DFT results

Q: What does r2SCAN give for the point defect Neᵢ in monoclinic CoGe?
A: The change of the cell's net moment with one Ne atom added is 3.67 μB.